Calculated properties

Formula; Space group; Method; Calculated direct band gap [eV]
SrMg2AsBi; P3m1; DFT-HSE06; 1.102